DFT results

With DFT-r2SCAN, we obtain for trigonal TiVNbN3 (space group P3m1, trigonal) a ρ_calc of 6.712 g/cc, a mean NN distance of 2.109 angstrom, a cell length a of 2.989 angstrom, a c-axis lattice parameter of 7.473 angstrom and a ⟨d⟩ from the V site to its 6 NNs of 2.084 angstrom.
In experiments on unstrained MgGa2O4 (spinel, Fd-3m), the density is 5.298 g/cm³ (X-ray density). With DFT-PBEsol, we obtain for spinel MgGa2O4 ((001) plane strained biaxially by -2%) a ρ_calc of 5.253 g/cc, a mean NN distance of 1.966 angstrom, a d_min(O–first shell) of 1.960 angstrom, a longest O bond length in the first coordination shell of 2.022 angstrom and an εzz (z normal to the (001) plane) of 2.450 %.
Calculations on orthorhombic InAl5Sb2As4 (space group Pmm2, orthorhombic) with DFT-PBEsol yield a ρ_calc of 4.263 g/cc, a mean NN distance of 2.525 angstrom, a cell length a of 4.170 angstrom, a unit-cell parameter b of 4.183 angstrom, a c-axis lattice parameter of 17.70 angstrom and a ⟨d⟩ from the Sb site to its 4 NNs of 2.660 angstrom.
Experimentally, Au2Pb (Fd-3m) has a = 7.911 Å (cubic Laves, 298 K, powder X-ray diffraction). Calculations on cubic Laves phase Au2Pb with DFT-PBE yield a ρ_calc of 14.94 g/cc, a mean NN distance of 3.035 angstrom, a cell length a of 8.116 angstrom and a ⟨d⟩ from the Pb site to its 16 NNs of 3.402 angstrom.